InGaZnO4 (amorphous, quench rate = 270 K/ps), O atom (bonded to 1 In and 2 Ga; 3.02 Å from the defect) at interstitial H (charge -1; as H on metal; nearest metals Zn at 1.7 Å, In at 1.9 Å, Ga at 2.9 Å, In at 3.1 Å and Ga at 3.5 Å) by r2SCAN (remark: such values missed their lab check; a learned potential made the glass; usually not the lowest form at this charge; includes a lasting rearrangement of the glass) → quadrupole coupling C_Q of ¹⁷O 6.37 MHz, field-gradient asymmetry η 0.46